Computed values

1. α-cristobalite SiO2, neutral Si monovacancy (V_{Si}), 24-atom supercell: DFT-PBEsol net μ_spin per cell 4 μB, largest single-site spin moment (m_max) 0.730 μB
2. orthorhombic SrBiO2Cl [Cmcm], (100) surface plane, film thickness 8.5 Å: PET-OMat-S (machine-learned potential) E_surf 0.87 J/m^2
3. orthorhombic PtNiSi2 [Pmn2_1], (100) surface plane, film thickness 7.0 Å: DFT-PBE mean nearest-neighbour distance 2.320 Å, height difference between the highest and lowest nuclei in the film 5.289 Å, minimum distance between any two atoms 2.245 Å
4. orthorhombic Sc2AlN3 [Immm], (001) surface plane, film thickness 18.3 Å: LAK calculated Eg^dir 1.122 eV
5. hexagonal HfZrNi2Al2 [P-62m], neutral Zr monovacancy (V_{Zr}), 36-atom supercell: DFT-PBEsol density of states within about 0.4 eV of the Fermi energy 0.590 states/eV per atom
6. VPtSi, (110)-oriented film, slab thickness of about 8 Å, indexed in the ordered cell, Si atoms nearest the surface replaced with Pb: vdW-DF-C09 electron affinity 4.27 eV
7. thortveitite-type Sc2Si2O7, (110) surface plane, film thickness 5.1 Å: rigid-ion Morse (force field) E_surf 1.20 J/m^2
8. cubic Na6O2BrCl [Fm-3m], substitutional Se impurity at the Br site (Se_{Br}), 1/4 substitution: DFT (r2SCAN) lattice parameter a 8.988 Å, average nearest-neighbor distance at the 12-coordinate dopant site 3.099 Å, ΔV/V (per-atom volumes) -0.122 %
9. monoclinic Bi3SbSeTe5 [Cm], (010) surface plane, film thickness 4.3 Å: DFT-PBEsol ionization potential (IP) 4.79 eV
10. orthorhombic InGa2As3 [Imm2], (100) surface plane, film thickness 4.1 Å: PBE0@PBE ionization potential (IP) 5.90 eV
11. θ-Al2Cu [I4/mcm], neutral interstitial N atom (N_{i}), 24-atom supercell: DFT-PBE density of states within about 0.4 eV of the Fermi energy 0.323 states/eV per atom
12. cubic Li2S, (111) surface plane, film thickness 16.5 Å: DFT-PBE electron affinity 1.05 eV
13. gamma-TeO2, (010) surface plane, film thickness 5.1 Å: DFT-PBEsol electron affinity 2.91 eV
14. monoclinic In2Al3As4Sb [Cm], neutral Al monovacancy (V_{Al}) (site 1 of 3), 30-atom cell, chemical potentials of the pure elements: PBE+D4 (remark: doubtful: it includes the strain energy of another functional's geometry) energy of formation 3.63 eV
15. ScInAl2N4 [P2/m]: DFT (r2SCAN) (remark: doubtful: it includes the strain energy of another functional's geometry) E_f -1.11 eV atom⁻¹
16. trigonal GaAlB2N4 [P3m1], (11-20) surface plane, film thickness 7.2 Å: DFT-PBEsol calculated Eg^dir 2.203 eV
17. NbSi2C3 [P3m1], neutral Si vacancy (site 2 of 2), 24-atom cell, from the pure elements: DFT-PBEsol energy of formation 5.29 eV
18. monoclinic Sc3InAlN5 [Cm]: DFT-PBEsol lattice parameter a 9.892 Å, lattice parameter b 4.461 Å, c-axis lattice parameter 6.959 Å, volumetric mass density 5.274 g/cm3, mean nearest-neighbour distance 2.131 Å, conventional unit-cell parameter β 134.7 deg
19. monoclinic TaMnGe4 [C2/m]: PET-OMat-S (machine-learned potential) average volume per atom 15.4 Å3/atom
20. rhombohedral RbLuSe2 [R-3m], (11-20) surface plane, film thickness 6.2 Å: HSE06@PBE electron affinity 2.17 eV
21. orthorhombic ordered Hf0.25Ti0.75Si2 [C222], neutral Ti-on-Si antisite defect (Ti_{Si}) (next to 2 Hf, 9 Si and 3 Ti), 36-atom supercell: DFT-PBEsol density of states within about 0.4 eV of the Fermi energy 0.426 states/eV per atom
22. orthorhombic Li2Mg [Cmcm], (100) surface plane, film thickness 9.8 Å: DFT-PBE workfunction 3.50 eV
23. monoclinic ordered Ge0.1Si0.9 [Cm], neutral Si monovacancy (V_{Si}) (site 5 of 9), 30-atom host supercell, Si-rich regime: AM05 (remark: doubtful: it includes the strain energy of another functional's geometry) energy of formation 3.47 eV
24. cubic ordered Ta0.25Nb0.75 [Fm-3m], (110) surface plane, film thickness 9.3 Å: DFT-PBE (remark: doubtful: it includes the strain energy of another functional's geometry) E_surf 2.14 J/m^2
25. orthorhombic ordered GeS0.5Se0.5 [Pmc2_1], atomically thin sheet, 4-layer: rVV10 reciprocal of the direction-averaged inverse hole effective mass 0.587 mₑ
26. wurtzite CdO [P63mc], (11-20) surface, 7.3 Å film: DFT (r2SCAN) electron affinity 5.04 eV
27. rhombohedral ScInAl2O6 [R3]: DFT-PBEsol E_f -2.82 eV atom⁻¹
28. β-Sn3N4 [P6_3/m], (0001) surface plane, film thickness 5.2 Å: DFT-PBEsol electron affinity 5.62 eV
29. cubic SrTiO3 [Pm-3m], neutral O vacancy, 40-atom cell, from the pure elements: DFT-PBE (remark: doubtful: it includes the strain energy of another functional's geometry) energy of formation 5.21 eV
30. rock-salt ZrN, (110) surface plane, film thickness 11.4 Å: DFT-PBEsol (remark: doubtful: it includes the strain energy of another functional's geometry) E_surf 2.86 J/m^2
31. SnW2MoS8 [P3m1], neutral S vacancy (site 6 of 8), 36-atom cell: PBE+D3(BJ) density of states within about 0.4 eV of the Fermi energy 0.164 states/eV per atom
32. SnSSe [P21/m], sheet, 2 layers: HSE06+D3(BJ) calculated Eg^dir 1.687 eV